reaction of GeH3-OH with the HF2⁻ ion in water that breaks the Ge-O bond, explicit solvation by 3 further H2O, 1 mol dm⁻³ etchant, by an associative mechanism by LC-ωPBE-D3(BJ)/SMD//B3LYP-D4 (remark: this method missed its lab check) => reactant-complex free energy at 25 °C, referenced to the free reactants 21.8 kJ/mol, relative Gibbs energy of the intermediate adduct (25 °C, separated reactants taken as zero) 25.3 kJ/mol, ΔG of the product complex vs. separated reactants (25 °C) 14.4 kJ/mol
breaking of the germanium–germanium bond in Ge(GeH3)(OH)2-GeH3 (a molecular model of germanium) by NH3-assisted reaction with liquid water, explicit solvation by 3 further H2O, 1 mol dm⁻³ etchant, by an associative mechanism by r2SCAN-D4/SMD//B3LYP-D4 (remark: this method missed its lab check) => reactant-complex free energy at 25 °C, referenced to the free reactants 10.9 kJ/mol, free-energy difference at 25 °C (first intermediate, an adduct, minus separated reactants) 44.6 kJ/mol, ΔG‡ of TS2 (Ge–Ge scission, 25 °C) measured from the separated reactants 85.0 kJ/mol, ΔG of the second intermediate vs. separated reactants (bond broken, new group bound to the center, 25 °C) 73.3 kJ/mol, Gibbs free energy of TS3 (H transfer) relative to the separated reactants at 25 °C 81.2 kJ/mol, ΔG of the product complex vs. separated reactants (25 °C) 5.7 kJ/mol